Calculated properties

When the neutral Al vacancy (VAl) in zinc-blende aluminum arsenide (F-43m) (supercell of 54 atoms, under arsenic-rich conditions) is calculated with SevenNet-l3i5 (machine-learned potential), the ΔE_f is 1.2 eV.